Computed values

1. HgAg<sub>2</sub>SiSe<sub>2</sub>S<sub>2</sub> in Pmn2<sub>1</sub>, orthorhombic: r²SCAN+rVV10 with independent particles and HSE06's gap, at long wavelengths long-wave birefringence by independent particles 0.195, long-wave refractive index by independent particles 2.66
2. K2Cr4O13 in Pc: r²SCAN+U with independent particles and r²SCAN+U's gap, at long wavelengths long-wave birefringence by independent particles 0.075, long-wave refractive index by independent particles 2.12
3. AlCuSeS in I2<sub>1</sub>2<sub>1</sub>2<sub>1</sub>, orthorhombic: r²SCAN with independent particles and HSE06's gap, at long wavelengths long-wave birefringence by independent particles 0.006, long-wave refractive index by independent particles 2.45
4. tetradymite-type Sb2Te2Se in R-3m: an independent-particle absorption spectrum (r²SCAN+rVV10, shifted to G0W0's gap) long-wave birefringence by independent particles 0.547, spread of the onset of absorption between polarisations 0.06 eV, long-wave refractive index by independent particles 5.36, electronic permittivity by independent particles 28.75, limiting solar efficiency of a film 100 nm thick 6.1 %, calculated height of the onset of absorption above the band gap 0.36 eV
5. Ti<sub>2</sub>PbO<sub>6</sub> in C2/m, monoclinic: r²SCAN with independent particles and HSE06's gap, at long wavelengths long-wave birefringence by independent particles 0.126, long-wave refractive index by independent particles 2.36
6. FeCu<sub>2</sub>Na<sub>3</sub>O<sub>6</sub> in C2/m, monoclinic: r²SCAN+U with independent particles and r²SCAN+U's gap, at long wavelengths long-wave birefringence by independent particles 3.215, long-wave refractive index by independent particles 3.49
7. thortveitite-type Cu<sub>2</sub>As<sub>2</sub>O<sub>7</sub>: r²SCAN+U with independent particles and r²SCAN+U's gap, at long wavelengths long-wave birefringence by independent particles 0.178, long-wave refractive index by independent particles 1.97
8. Mg3In2Se6 in R3: r²SCAN with independent particles and HSE06's gap, at long wavelengths long-wave birefringence by independent particles 0.025, long-wave refractive index by independent particles 2.31
9. GaIn<sub>3</sub>O<sub>6</sub> in R-3, rhombohedral: r²SCAN+rVV10 with independent particles and HSE06's gap, at long wavelengths long-wave birefringence by independent particles 0.019, long-wave refractive index by independent particles 1.97
10. chalcopyrite AgGaS2 in I-42d: r²SCAN+rVV10 with independent particles and HSE06's gap, at long wavelengths long-wave birefringence by independent particles 0.059, long-wave refractive index by independent particles 2.44 [measured: size of the birefringence = 0.054 (at 10600 nm), refractive index = 2.4 (chalcopyrite, mid-infrared)]
11. As4Se3S3 in Pmc21: r²SCAN with independent particles and HSE06's gap, at long wavelengths long-wave birefringence by independent particles 0.951, long-wave refractive index by independent particles 3.98 [measured: As4Se3S3 (amorphous): refractive index = 2.62 (at 1550 nm)]
12. CaN<sub>6</sub> in Fddd, orthorhombic: r²SCAN with independent particles and HSE06's gap, at long wavelengths long-wave birefringence by independent particles 0.671, long-wave refractive index by independent particles 1.93
13. Cr<sub>2</sub>CuO<sub>4</sub> in I4<sub>1</sub>/amd, tetragonal: r²SCAN+U with independent particles and r²SCAN+U's gap, at long wavelengths long-wave birefringence by independent particles 0.127, long-wave refractive index by independent particles 2.83
14. SiTeS in P2<sub>1</sub>/c, monoclinic: r²SCAN+rVV10 with independent particles and HSE06's gap, at long wavelengths long-wave birefringence by independent particles 0.267, long-wave refractive index by independent particles 2.47
15. As2Se2S in C2/m: r²SCAN with independent particles and HSE06's gap, at long wavelengths long-wave birefringence by independent particles 0.784, long-wave refractive index by independent particles 4.19 [measured: As2Se2S (amorphous): refractive index = 2.7 (at 1550 nm)]
16. ZnMg<sub>3</sub>S<sub>4</sub> in P-43m, cubic: r²SCAN with independent particles and HSE06's gap, at long wavelengths long-wave birefringence by independent particles 0.000, long-wave refractive index by independent particles 2.04
17. Li<sub>5</sub>AsS<sub>4</sub>Br<sub>2</sub> in Amm2, orthorhombic: r²SCAN with independent particles and HSE06's gap, at long wavelengths long-wave birefringence by independent particles 0.055, long-wave refractive index by independent particles 2.03
18. Si<sub>2</sub>BP in P222<sub>1</sub>, orthorhombic: r²SCAN with independent particles and G0W0's gap, at long wavelengths long-wave birefringence by independent particles 0.042, long-wave refractive index by independent particles 3.25
19. SrLiAs in Pnma, orthorhombic: an independent-particle absorption spectrum (r²SCAN, shifted to HSE06's gap) long-wave birefringence by independent particles 0.036, spread of the onset of absorption between polarisations 0.38 eV, long-wave refractive index by independent particles 2.75, electronic permittivity by independent particles 7.58, limiting solar efficiency of a film 50 nm thick 7.6 %, calculated height of the onset of absorption above the band gap 0.51 eV
20. TaKO<sub>3</sub> in Pm-3m, cubic: r²SCAN with independent particles and HSE06's gap, at long wavelengths long-wave birefringence by independent particles 0.000, long-wave refractive index by independent particles 2.11 [measured: refractive index = 2.24 (cubic perovskite, at 633 nm, 298 K)]
21. orthorhombic InS in Pnnm, orthorhombic: r²SCAN+rVV10 with independent particles and HSE06's gap, at long wavelengths long-wave birefringence by independent particles 0.326, long-wave refractive index by independent particles 2.85
22. Ga<sub>2</sub>Cu<sub>2</sub>Te<sub>3</sub>S in Fmm2, orthorhombic: r²SCAN with independent particles and HSE06's gap, at long wavelengths long-wave birefringence by independent particles 0.181, long-wave refractive index by independent particles 3.16
23. Ga<sub>2</sub>MgGeN<sub>4</sub> in I-42m, tetragonal: r²SCAN with independent particles and G0W0's gap, at long wavelengths long-wave birefringence by independent particles 0.016, long-wave refractive index by independent particles 2.14
24. GaK<sub>3</sub>F<sub>6</sub> in Fm-3m, cubic: r²SCAN with independent particles and HSE06's gap, at long wavelengths long-wave birefringence by independent particles 0.000, long-wave refractive index by independent particles 1.40
25. Al<sub>4</sub>CdAs<sub>4</sub>Se in R3m, rhombohedral: r²SCAN+rVV10 with independent particles and HSE06's gap, at long wavelengths long-wave birefringence by independent particles 0.048, long-wave refractive index by independent particles 2.78
26. Mo<sub>2</sub>Ba<sub>3</sub>O<sub>8</sub> in C2, monoclinic: r²SCAN+U with independent particles and r²SCAN+U's gap, at long wavelengths long-wave birefringence by independent particles 0.021, long-wave refractive index by independent particles 2.08
27. TiMgN<sub>2</sub> in R-3m, rhombohedral: r²SCAN with independent particles and HSE06's gap, at long wavelengths long-wave birefringence by independent particles 0.417, long-wave refractive index by independent particles 2.95
28. PbSrGeO<sub>4</sub> in P2<sub>1</sub>2<sub>1</sub>2<sub>1</sub>, orthorhombic: r²SCAN with independent particles and HSE06's gap, at long wavelengths long-wave birefringence by independent particles 0.016, long-wave refractive index by independent particles 1.96
29. HgMg<sub>3</sub>Te<sub>4</sub> in I-42m, tetragonal: r²SCAN with independent particles and G0W0's gap, at long wavelengths long-wave birefringence by independent particles 0.010, long-wave refractive index by independent particles 2.38
30. VY<sub>3</sub>O<sub>6</sub> in R-3, rhombohedral: r²SCAN with independent particles and HSE06's gap, at long wavelengths long-wave birefringence by independent particles 0.024, long-wave refractive index by independent particles 1.90
31. Fe<sub>17</sub>O<sub>18</sub> in P-1, triclinic: r²SCAN+U with independent particles and r²SCAN+U's gap, at long wavelengths long-wave birefringence by independent particles 0.136, long-wave refractive index by independent particles 2.33
32. ScAl2CON in P3m1: r²SCAN with independent particles and HSE06's gap, at long wavelengths long-wave birefringence by independent particles 0.121, long-wave refractive index by independent particles 2.32